Simulation summary

r2SCAN+rVV10 predicts that a surface F atom (bonded to Al, and to Si of the adsorbate; level with the adsorbate-free surface's top heavy atom) beside reacted SiH2Cl2 (split into ClH2Si (on Al and F) and Cl (on Al)) on (0001)-oriented AlN with three-quarters of a monolayer of fluorine atoms, referenced to the topmost aluminum layer (adsorbate coverage of 1.00 per nm²) (remark: the slab has an unscreened polarization field; other products may be lower) has a length of the F–Al bond of 1.87 Å and a d(F–Si_ads) of 1.66 Å.